First-principles data

Q: What does a learned potential, on a structure that it relaxed and DFT didn't give for rock-salt ScP (Fm-3m) (partner: Ag(001))?
A: The work of adhesion to Ag(001) by a learned potential, on a structure that it relaxed and DFT didn't is 1.40 J/m², the wetting ratio with Ag(001) by a learned potential, on a structure that it relaxed and DFT didn't is 0.53 and the energy of the interface with Ag(001) by a learned potential, on a structure that it relaxed and DFT didn't is 0.92 J/m².